First-principles data

Task: estimate the DFT-HSE06 result for a Ga dangling bond (backed by two As and one O) with added OH near the interface of Al2O3 on Ga-terminated GaAs(001) (0.7 Å inside GaAs from interface 1, the cation-terminated top GaAs (001) surface capped by Al2O3) (remark: one site in one model; shallow levels aren't counted; a lower structure may be missing; the passivant also bonds to other atoms; its depth differs with its charge).
Answer: stable charge across the gap of GaAs 0.00 e

Task: estimate the PBEsol ΔSCF on r2SCAN+rVV10 geometries result for an O atom (in C5H7O2; bonded to C, and to 2 Y of the surface) of reacted acetylacetone (enol) (split into C5H7O2 (on Y) and H (on O)) on clean Y2O3(111) (bixbyite, space group Ia-3) (θ = 0.52 nm⁻²) (remark: not checked against measurements; other products may be lower).
Answer: core-level O 1s binding-energy shift (relative to O bonded to C in gaseous Hacac) -0.69 eV

Task: estimate the rev-vdW-DF2 result for the band of the O-H stretch of weakly hydrogen-bonded OH bonded to Ga (one mode per cell) at the reacting site after the step O-H* + SiMe3(NMe2) → O-SiMe3* + HNMe2 on GaAs(110) passivated with one OH group on every outermost Ga and one H atom on every outermost As (in-plane cell area of 1.4 nm²) (remark: the product may have lower forms).
Answer: harmonic wavenumber 3644 cm-1

Q: What does r2SCAN ΔSCF on r2SCAN+rVV10 geometries give for an O atom (bonded to H and C, and to Hf of the surface; donating an H bond to O) of intact adsorbed iPrOH on hydroxylated monoclinic HfO2(001), with 7.6 bridging OH per nm² (coverage 0.95 per nm²) (remark: not checked against measurements)?
A: The core-level O 1s binding-energy shift (relative to O bonded to H and C in gaseous iPrOH) is -0.16 eV, the initial-state part of the O 1s shift (relative to O bonded to H and C in gaseous iPrOH) is 1.74 eV and the final-state (screening) part of the O 1s shift (relative to O bonded to H and C in gaseous iPrOH) is -1.90 eV.

Task: estimate the all-electron r2SCAN ΔSCF on r2SCAN+rVV10 geometries result for a Cl atom (bonded to Si) of gaseous chlorotrimethylsilane (SiMe3Cl) (molecule in vacuo).
Answer: core-level Cl 2p3/2 binding-energy shift (relative to Cl bonded to H in gaseous HCl) -2.06 eV

Task: estimate the binary-encounter-Bethe (BEB) theory on G0W0 levels//ωB97X-D3(BJ) result for gaseous RhBr3 (name: rhodium tribromide) (remark: not checked against measurements; a ground state's spin is unsure).
Answer: electron-impact ionization rate coefficient (Maxwellian electrons, kT = 2 eV) 6.9e-16 m³/s, electron-impact ionization rate coefficient (Maxwellian electrons, kT = 3 eV) 5.4e-15 m³/s, electron-impact ionization rate coefficient (Maxwellian electrons, kT = 5 eV) 3.2e-14 m³/s and electron-impact ionization rate coefficient (Maxwellian electrons, kT = 10 eV) 1.5e-13 m³/s

Q: What does RPBE//rev-vdW-DF2 give for the surface reaction MoCl5(ads) + Al(ads) → MoCl4(ads) + AlCl(ads) on Mo(321) bearing 5.4 preadsorbed Al per nm² (in-plane cell area 1.11 nm²) (remark: it may split as it lands; the top lies below the separated reactants or products)?
A: The activation barrier from the separately adsorbed reactants is -0.03 eV.

Q: What does HSE06 on r2SCAN geometries give for an O atom (bonded to 1 In and 2 Ga at 1.84 to 2.11 Å) in amorphous In-Ga oxide (In:Ga = 1:2) (defect-free, quenched sample 5) (remark: such values missed their lab check; a learned potential made the glass)?
A: The quadrupole coupling C_Q of ¹⁷O is 4.57 MHz.

Q: What does rev-vdW-DF2 give for the reaction CH3N(C)CH2CNC* → CH3N(C)CHCNC* + H* on Co(0001)?
A: The C-H distance in the transition state (breaking bond) is 1.56 Å, the magnitude of the transition state's imaginary frequency (rigid slab) is 963 cm-1, the net Bader charge on the adsorbate in the transition state is -1.37 e and the zero-point correction to the forward barrier is -0.16 eV.

Q: What does DFT-r2SCAN give for Zr migration by the vacancy mechanism in IrO2 (P42/mnm) (on Ir's site, paired with a vacancy of Ir) (remark: not checked against measurements; a structure wasn't relaxed in its final electronic state)?
A: The solute-vacancy binding energy (positive if they attract) is 0.24 eV.

Q: What does LAK ΔSCF on r2SCAN geometries give for a Zn atom (neighbours O at 1.95, 1.97, 1.99 and 2.02 Å; nearest metal Zn at 2.90 Å; 2.44 Å from the defect) at interstitial H (charge +1; as a hydroxyl; nearest metals Zn at 2.4 Å, Zn at 2.6 Å, Zn at 3.1 Å, Ga at 3.1 Å and Zn at 3.1 Å) in amorphous Ga-Zn mixed oxide with a molar Ga-to-Zn ratio of 1:5 (remark: not checked against measurements; a learned potential made the glass; without the cell's charged background, about 0.2 eV higher per unit of positive charge)?
A: The core-level Zn 2p binding-energy shift (relative to its element's mean in the defect-free film) is 0.28 eV.

Q: What does r2SCAN+rVV10 give for the reaction Hf-O + H2 → Hf-H + H-O of one molecule with one Hf-O bond in a-Hf2Si2O5N2 (for a single Hf–O bond of 2.33 Å chosen as representative, the attacked Hf having 5 O and 2 N nearest neighbours and the leaving O having 1 Si and 2 Hf, at 87° and 108° to the bond) (remark: barely checked against measurements; a learned potential made the glass; probably about 0.2 eV too low, to judge by coupled cluster on molecules; the search is unsure in glasses with a metal; includes the molecule's move from another atom, where it may react more easily; the attacked bond doesn't fully break)?
A: The activation barrier (from the molecule's lowest state beside the bond) is 1.37 eV.